According to DFT (r2SCAN), ScGaAlN3 (scandium gallium aluminum nitride) [I4mm] (+1.6% strain applied along the [001] axis) has a mean transverse strain ε_trans of -0.490 %.
According to rVV10, Ta2MoSe4Te2 [P3m1] (-3.6% strain applied along the [11-20] axis) has a mean transverse strain ε_trans of 0.770 %.
According to DFT (r2SCAN), Pd4S (palladium sulfide) [P-421c] (+1% strain applied along the [110] axis) has a mean transverse strain ε_trans of -0.376 %.
At the DFT (r2SCAN) level, the Sr-Ca-Pt-Zn compound SrCaPt3Zn [R3m] (+0.75% strain applied along the [1-100] axis) shows a mean transverse strain ε_trans of -0.198 %.
According to hybrid DFT (HSE06), ordered Ga0.75Al0.25N [R3m] (-0.8% strain applied along the [11-20] axis) has a mean transverse strain ε_trans of 0.195 %.
According to DFT (r2SCAN), chalcopyrite CuBSe2 (-4.5% strain applied along the [001] axis) has a mean transverse strain ε_trans of 1.662 %.
At the hybrid DFT (HSE06) level, K2BaSnI6 (potassium barium tin iodide) [R3] (-1.6% strain applied along the [11-20] axis) shows a mean transverse strain ε_trans of 0.649 %.
According to DFT (r2SCAN), Ti2InC [P63/mmc] (-2.25% uniaxial strain along [0001]) has a mean transverse strain ε_trans of 0.372 %.
At the DFT (r2SCAN) level, ilmenite-type MgGeO3 (-3% strain applied along the [0001] axis) shows a mean transverse strain ε_trans of 0.534 %.
According to hybrid DFT (HSE06), NaAcSbH [P-6m2] (+1% strain applied along the [0001] axis) has a mean transverse strain ε_trans of -0.129 %.
According to r²SCAN+D3(BJ), 3R-WS2 [R3m] (-1.2% uniaxial strain along [1-100]) has a mean transverse strain ε_trans of 0.259 %.
At the r²SCAN+D3(BJ) level, ordered HfS0.5SeTe0.5 [P3m1] (-0.75% strain applied along the [11-20] axis) shows a mean transverse strain ε_trans of 0.145 %.
According to DFT (r2SCAN), w-BN [P63mc] (-3% uniaxial strain along [11-20]) has a mean transverse strain ε_trans of 0.275 %.
At the r²SCAN+D3(BJ) level, GeBiTe3 [R-3] (+3% strain applied along the [1-100] axis) shows a mean transverse strain ε_trans of -0.995 %.
According to DFT (r2SCAN), ordered Mg0.5Zn0.5Te [P-4m2] (-1.2% strain applied along the [001] axis) has a mean transverse strain ε_trans of 0.451 %.
According to DFT (r2SCAN), In2GaAs2Sb [P3m1] (-0.8% strain applied along the [0001] axis) has a mean transverse strain ε_trans of 0.193 %.